{"formula": "cubic TbRuGa₃ intermetallic", "sg": "Pm3̄m, cubic", "xc": "r²SCAN", "remark": "doubtful: the cells may be in different spin or electronic states, so their differences needn't come from the stated change", "DOS near EF (about ±0.4 eV) [states/eV per atom]": 0.848, "degree of spin polarisation around EF [%]": -57.90}
{"formula": "orthorhombic Sc₂RhGa₈ intermetallic", "sg": "Cmmm, orthorhombic", "case": "Hf replacing Sc (Hf_Sc), substituted fraction x = 1/6", "xc": "PBEsol", "substitution energy [eV]": 0.55}